First-principles data

arsenic dangling bond backed by two Ga atoms and one As atom, near an Al2O3/GaAs(001) (As-terminated) interface, 1.6 Å into the GaAs from interface 2, the lower As-terminated (001) face of GaAs against Al2O3, total charge 0, reaction: As-H + H2O → As-OH + H2 by r2SCAN+rVV10 (remark: one path at one site in one model; a route with other bond changes is lower; an end point may not be fully relaxed; more than one step, with one saddle converged; a lower spin state wasn't relaxed; not checked against measurements) → E_TS − [E(neutral passivated site) + E(H2O, gas)] 1.63 eV